Calculated properties

Compound, Space group, Case, Method, Remark, Result
bulk solid MgF2, P42/mnm, etch reaction MgF2(s) + 2 CH3COOH(g) → Mg(CH3COO)2(g) + 2 HF(g), HSE06-D3(BJ)//r2SCAN+rVV10, only r2SCAN+rVV10 has a lab check's verdict, energy change of the overall reaction per etched atom 3.29 eV
"breaking of the Ti-O bond in a cluster model of TiO2, Ti(OH)3-OTi(OH)3, on reaction with F⁻ in the aqueous phase", -, "1 further explicit water, etchant at 1 mol/L, a path on which the metal first binds the new group", PBE0-D3(BJ)/SMD//B3LYP-D4, "this method missed its lab check; includes the metal's uptake of water; the metal may hold too few waters; with so few waters the separated reactants lie too high, so the etchant seems too reactive; forms with a further bridge, which can be much lower, were left out", Gibbs free energy of the reactant complex relative to the separated reactants at 25 °C -36.6 kJ/mol; Gibbs free energy of the first transition state (Ti-F bond formation) relative to the separated reactants at 25 °C -12.7 kJ/mol; Gibbs free energy change from the separated reactants to the bond-intact intermediate bearing a new non-water ligand on the metal center at 25 °C -55.3 kJ/mol; ΔG‡(TS2) with respect to the separated reactants for Ti–O bond scission at 25 °C -8.8 kJ/mol; Gibbs energy ΔG of the post-reactive complex relative to the reactants at infinite separation (25 °C) -26.2 kJ/mol
amorphous gallium-zinc oxide (5:1 Ga:Zn), -, "Ga atom (bonded to 5 O; 3.92 Å from the defect) at an O vacancy (charge +2; the missing O was bonded to 2 Ga and 1 Zn; nearest metals Ga at 2.1 Å, Ga at 2.5 Å, Zn at 2.6 Å, Ga at 2.9 Å and Ga at 3.3 Å)", LAK on r2SCAN geometries, "such values missed their lab check; a learned potential made the glass; includes a lasting rearrangement of the glass; the sign means little, as η is near 1", ⁷¹Ga quadrupolar coupling constant C_Q 7.9 MHz
adsorbate-free (111) surface of CoSi2 with Si/Co/Si as its top three atomic layers, -, "surface Co atom (bonded to 7 Si, and to Ti of the adsorbate; 0.5 Å below the adsorbate-free surface's top heavy atom) beside intact adsorbed TiI4, coverage 0.91 per nm²", RPBE ΔSCF on r2SCAN+rVV10 geometries, "its lab check passed, but had no case like this; partly dissociated, with a bond stretched by over 18%; at best metastable, as a reacted form is lower", Co 2p3/2 chemical shift referenced to the substrate's own Co 2p3/2 line 0.25 eV
"thermal ALD of ScSi on Sc/Si-terminated ScSi(010) (axes c < a < b) from Sc(MeCp)3, then SiHCl3, then H2", -, "doses: 10 Pa for 2 s then 100 Pa for 10 s then 100 Pa for 10 s, with 5 s purges", a mean-field microkinetic model on RPBE//rev-vdW-DF2 (worse than guessing on published processes), "this model missed its lab check; the model has no silicide that is richer in Si; growth from the precursor alone may be false; the precursor already loosens a ligand as it lands; the model has no sink for the precursor's carbon, so any that stays limits growth; some by-products' volatility is assumed; saturation is unsure, as dense layers rebuild the surface; no growth of ScSi; that may be false, as this functional puts deposition too far uphill", net Sc GPC at 100 °C 0.00 atoms/nm²; net Sc GPC at 200 °C 0.00 atoms/nm²; net Sc GPC at 300 °C 0.00 atoms/nm²; net Sc GPC at 400 °C 0.00 atoms/nm²
"thermal ALD of iridium on Ir(111) with Ir(CH2CHCH2)(CO)3 as the precursor, followed by O2 and then CH3OH", -, "doses: 10 Pa for 2 s then 100 Pa for 10 s then 100 Pa for 10 s, with 5 s purges", a mean-field microkinetic model on r2SCAN+rVV10//rev-vdW-DF2 (worse than guessing on published processes), "this model missed its lab check; the model has no sink for the precursor's carbon, so any that stays limits growth; unlimited, CVD-like growth from an endless supply of gas, with solid C favoured", net Ir GPC at 200 °C 110 atoms/nm²; net Ir GPC at 400 °C 210 atoms/nm²
cubic metallic rhodium (Rh), #225, "(111) cleavage with Sc replacing Rh atoms at the fracture plane, 4.0 Sc per nm² or 1 per 4 primitive cells of the plane, neutral cell, cut between atomic planes 2.19 Å apart, with Sc in the crystal before cleaving", DFT (r2SCAN), r2SCAN probably overstates the clean faces' magnetism, q_Bader(Sc) 1.56 e; nearest Sc–Rh separation 2.687 Å; sheet-normal dilatation 0.12 Å
rutile stannic oxide, #136, "Mo incorporated on the Sn sublattice (Mo_Sn), charge +1, spin 1/2, about D2h symmetry, nucleus: Sn with 6 O at 2.06 to 2.11 Å, 3.73 Å from the atom with the most spin, mean of 4 alike", PBEsol on HSE06 geometries, -, local spin population from Voronoi analysis 0.002 electrons
amorphous indium-gallium oxide (1:2 In:Ga), -, "In atom (neighbours O at 2.11, 2.13, 2.25, 2.26, 2.27 and 2.50 Å; nearest metal Ga at 3.10 Å; 4.33 Å from the defect) at an O vacancy holding one H (charge 0; as H on metal; the missing O was bonded to 4 Ga; nearest metals Ga at 1.7 Å, Ga at 2.0 Å, Ga at 2.1 Å, Ga at 2.1 Å and Ga at 3.3 Å)", HSE06 on r2SCAN geometries, not checked against measurements; a learned potential made the glass; this method's Ga and In couplings were 30 to 70% too small in two measured radicals; the isotropic part lacks core polarization; this form is never the stable one in HSE06, isotropic hyperfine parameter a for In-115 164 MHz; smallest-magnitude principal value of the ¹¹⁵In hyperfine tensor 160 MHz; principal value of A(¹¹⁵In) with the second-largest magnitude 160 MHz; ¹¹⁵In A-tensor principal value (largest by absolute value) 171 MHz
amorphous In-Ga-Zn oxide (In:Ga:Zn = 4:1:1), -, "O atom (bonded to 2 In and 1 Ga at 1.84 to 2.17 Å) (the lower in coupling of 2 such), defect-free, quenched sample 6", r2SCAN with semicore states, such values missed their lab check; a learned potential made the glass, ¹⁷O QCC (C_Q) 4.82 MHz
reaction Hf(N(CH3)2)4(g) + 9/2 (CH3)3CNH2(g) → HfN(s) + CH3C(CH2)CH3(g) + 4 CH3NCH2(g) + 7/2 HCN(g) + 21/2 CH4(g), -, -, RPBE//rev-vdW-DF2, "this method missed its lab check, putting depositions too far uphill", "reaction energy from total electronic energies 3.54 eV; free energy change of the reaction at 200 °C, 1 bar of each gas -7.33 eV; free energy change of the reaction at 300 °C, 1 bar of each gas -9.29 eV; free energy change of the reaction at 400 °C, 1 bar of each gas -11.22 eV"
"amorphous Si2N2O with 1.7 NH2, 3.4 OH and 3.4 NH per nm²", -, "etch step (*O)SiF3 + HF(g) → *OH + SiF4(g) (HF breaking the last Si-O back bond, with a neighbouring group of the surface as the proton's relay; once the site has reacted with 2 HF; the site also has a dative bond to *NH2), at the Si that starts bonded to F at 1.64, F at 1.64, F at 1.67, N at 1.74 and O at 1.77 Å, whose 1.77 Å bond breaks, 1.18 nm² cell", r2SCAN+rVV10, "not checked against measurements; one patch of a glass that a learned potential made; one site of one small amorphous model; the reference surface relaxed to a lower form; the surface is metastable, as it has a lower form", "binding energy of the reactant to the surface (negative if bound) -0.86 eV; ΔE_rxn (separated reactants → separated products, best site found) -0.40 eV"
amorphous SiO_x (x = 1.5) in a supercell of composition Si44O66, -, "reaction Si-O + H2 → Si-H + H-O of one molecule with one Si-O bond, at one 1.66 Å bond picked for a low transition state, with the attacked Si bonded to 2 O and 2 Si, and the leaving O to 2 Si at an angle of 147° to the bond", rev-vdW-DF2 on r2SCAN+rVV10 geometries, not checked against measurements; the glass is a bond-switching model, insertion energy of the intact molecule from the gas phase to a site beside the bond in the empty glass -0.14 eV
reaction Al(CH3CH(CH2)CH3)3* → Al(CH3CH(CH2)CH3)2* + CH3CH(CH2)CH3* on Al/Ni-terminated NiAl(110) precovered with 2.4 Me-amd per nm², -, "1.64 nm² cell, Me-amd: N,N'-dimethylacetamidinate", RPBE//rev-vdW-DF2, "the layer rearranges into a higher form than its reference, and a lower one may exist; it binds differently on the clean surface", "coverage-induced shift of the transition-state energy from its clean-surface value, both relative to the gas phase 3.58 eV"
hexagonal La2O3, P-3m1, "Co on La's site, net spin 2 μB at charge -2 and 1 μB at charge -3", DFT (r2SCAN), it has rearranged away from the named sites; the host itself traps this carrier about as well; this method missed its lab check, (2-/3-) level relative to the valence band maximum 4.12 eV; (2-/3-) level's depth below the conduction band minimum 0.11 eV
Ni(tmeda)Cl adsorbed on Ni/Si-terminated NiSi(010) (axes b < a < c), -, tmeda: tetramethylethylenediamine, optB88-vdW//rev-vdW-DF2, the same calculation in rev-vdW-DF2 missed its lab check, "formation energy referenced to solid Ni and gas-phase CH4, NH3, HCl and H2 2.51 eV"
clean ZrN(100) surface, -, "ordered monolayer of the phosphonic acid C12H27O3P (R-PO(OH)2 → RPO3H* + ½ H2, R = dodecyl), 3.18 molecules per nm², 1 per cell", optB88-vdW on rev-vdW-DF2 geometries, this kind of calculation missed its lab check; such changes were mostly too negative; noisy by about 0.05 eV, work function shift ΔΦ on coating 0.21 eV
WCl5 on an initially clean (110) surface of In0.5Ga0.5As, -, "coverage 0.69 per nm², intact", HSE06-D3//r2SCAN+rVV10, "the same calculation in r2SCAN+rVV10 missed its lab check; the gap nearly closes, so it's sensitive to the cell and method; the alloy is an ordered stand-in", "adsorption energy, defined as E(adsorbate/surface) − E(surface) − E(free adsorbate) -2.20 eV"
amorphous indium-zinc oxide (1:1 In:Zn), -, "Zn atom (bonded to 4 O; 3.78 Å from the defect) at an O vacancy (charge 0; the missing O was bonded to 1 In and 3 Zn; nearest metals In at 1.9 Å, Zn at 2.0 Å, Zn at 2.3 Å, Zn at 2.4 Å and In at 2.9 Å)", LAK on r2SCAN geometries, such values missed their lab check; a learned potential made the glass; it may ionize in a larger cell, QCC C_Q for Zn-67 -31.4 MHz
gallium(III) arsenide (GaAs), -, "Si-Cu pair (Si_Ga–Cu_Ga), charge -1, Cs symmetry, local vibrational mode: the 3rd highest of 3", DFT (r2SCAN), -, "wave number within the harmonic approximation 361 cm^-1; ω_harm (64-site cell, 1 k-point) 362 cm^-1; ω_harm (defect ²⁸Si → ³⁰Si) 351 cm^-1"
HfSiO4, I41/amd, "N on O's site next to Ti on Hf's site, charge 0, spin 1/2, about Cs symmetry, nucleus: Si with 3 O at 1.62 to 1.63 Å and 1 N at 1.73 Å, 1.73 Å from the atom with the most spin", PBEsol on HSE06 geometries, -, local spin population from Voronoi analysis 0.014 electrons
cubic copper (Cu), #225, "(100) cleavage with Ta replacing Cu atoms at the fracture plane, 3.92 Ta per nm² or 1 per 4 primitive cells of the plane, neutral cell, cut between atomic planes 1.79 Å apart", r2SCAN+rVV10 on r2SCAN geometries, the same calculation in r2SCAN missed its lab check, "change in relaxed ideal work of fracture per Ta atom (energy at the new surface minus that in the bulk, negative if embrittling) 0.47 eV; relative change in relaxed W_sep vs. the pure crystal 7.2 %"
aqueous germanium–germanium bond oxidation in the GeH2(GeH3)–GeH3 cluster model of Ge with HO2⁻ as the oxidant, -, "no further explicit waters, etchant at 1 mol/L, one-step oxidation", ωB97M-V/SMD//B3LYP-D4, "this method missed its lab check; with so few waters the separated reactants lie too high, so the etchant seems too reactive", "Gibbs free energy of the reactant complex relative to the separated reactants at 25 °C 23.6 kJ/mol; ΔG_TS relative to separated reactants, 2 Ge-O bond formations, Ge-Ge scission and O-O scission, 25 °C 88.8 kJ/mol; Gibbs energy ΔG of the post-reactive complex relative to the reactants at infinite separation (25 °C) -323.4 kJ/mol"
"NH2/H-terminated GaN(10-10) (one NH2 on each top-layer Ga, one H on each top-layer N)", -, "surface N atom (bonded to 3 Ga, and to Ga of the adsorbate; 1.7 Å below the adsorbate-free surface's top heavy atom) beside the adsorbed product of the step N-GaMe2* + NH3 → N-GaMe(NH2)* + CH4 (earlier: GaMe3 binds at N-H and loses Me as CH4), coverage 1.01 per nm²", r2SCAN+rVV10, the product may have lower forms, smallest bonded N–Ga distance 1.93 Å; longest N–Ga bond 1.95 Å; N–Ga(ads) bond length 1.97 Å
Rh(hfac)(CO)2(g) + HCOOH(g) → Rh(HCOO)(CO)2(g) + Hhfac(g), -, "Hhfac: hexafluoroacetylacetone (enol), hfac: hexafluoroacetylacetonate", ωB97M-V//ωB97X-D3(BJ), -, ratio of the Eckart tunneling-corrected to the uncorrected rate constant for the highest TS at 100 °C 1; ratio of the Eckart tunneling-corrected to the uncorrected rate constant for the highest TS at 200 °C 1; ratio of the Eckart tunneling-corrected to the uncorrected rate constant for the highest TS at 300 °C 1; ratio of the Eckart tunneling-corrected to the uncorrected rate constant for the highest TS at 400 °C 1
antiparallel MgCl2/PtS2 heterobilayer (MgCl2 on top) sliding from AbC AcB to AbC BaC stacking, -, "sites lettered from the bottom, anions in capitals, strained to a common lattice", DFT (LDA), not checked against measurements, lattice constant a 3.532 Å; change in the electrostatic potential offset (upper vacuum plateau minus lower) -77.2 mV; switchable 2D polarisation (half the magnitude of the change in vertical dipole per unit area) 0.342 pC/m; ΔE_slide out of the AbC AcB stacking configuration 12.69 meV per unit cell; sliding barrier per area out of AbC AcB stacking 1.175 meV Å⁻²; ΔE_slide out of the AbC BaC stacking configuration 11.14 meV per unit cell
bulk solid CuO, P21/c, etch reaction CuO(s) + 2 HCl(g) + 2 NH3(g) → CuCl2(NH3)2(g) + H2O(g), HSE06-D3(BJ)//r2SCAN+rVV10, only r2SCAN+rVV10 has a lab check's verdict; r2SCAN+rVV10 distorts this crystal's cell, energy change of the overall reaction per etched atom -1.82 eV
monoclinic HfO2, P21/c, "Ba on Hf's site next to Ti on Hf's site, charge -1, spin 1/2, about C1 symmetry, nucleus: Hf with 7 O at 2.01 to 2.32 Å, 2.11 Å from the atom with the most spin", hybrid DFT (HSE06), this charge is never the stable one; the isotropic part lacks core polarization, ¹⁷⁷Hf isotropic hyperfine parameter a_iso -13.9 MHz; ¹⁷⁷Hf dipolar HFC A_dip (A∥ = A_iso + 2A_dip) -0.51 MHz
SiC, P63mc, "C on Si's site at the threading edge (a-type) dislocation, 4H polytype, Burgers vector 1/3⟨11-20⟩, line along [0001], glide plane (1-100), lowest core structure found, one defect per 10.1 Å of line", DFT (r2SCAN), "this method missed its lab check in Si; the core shifts or is rebuilt, so it depends on the defects' spacing; may not be converged with the cell's size; a better reconstructed core would probably bind less", "segregation energy to the dislocation with E_F at VBM + 0.69 eV, sign chosen so that positive means attraction 4.14 eV; segregation energy to the dislocation with E_F at VBM + 1.38 eV, sign chosen so that positive means attraction 4.14 eV"
gaseous MoCpH(CO)2, -, name: dicarbonyl(cyclopentadienyl)hydridomolybdenum, binary-encounter-Bethe (BEB) theory on G0W0 levels//ωB97X-D3(BJ), not checked against measurements; a ground state's spin is unsure, total electron-impact ionization cross section at 50 eV 23.5 Å²; total electron-impact ionization cross section at 70 eV 24.9 Å²; total electron-impact ionization cross section at 100 eV 24.3 Å²; total electron-impact ionization cross section at 200 eV 19.5 Å²; total electron-impact ionization cross section at 500 eV 11.6 Å²; total electron-impact ionization cross section at 1000 eV 7.06 Å²
amorphous indium-gallium oxide (2:1 In:Ga), -, "O atom (bonded to 4 In; 3.76 Å from the defect) at an O vacancy (charge 0; the missing O was bonded to 2 In and 1 Ga; nearest metals In at 1.7 Å, In at 1.9 Å, Ga at 2.0 Å, In at 3.6 Å and In at 3.8 Å)", DFT (r2SCAN), such values missed their lab check; a learned potential made the glass, ¹⁷O QCC (C_Q) 3.12 MHz; quadrupolar asymmetry 0.60
the reaction Ni(tmeda)Cl2* + Al* → Ni(tmeda)Cl* + AlCl* on Ni(111), -, tmeda: tetramethylethylenediamine, optB88-vdW//rev-vdW-DF2, this method puts whole depositions too far uphill, ΔE_rxn (species adsorbed separately) -1.66 eV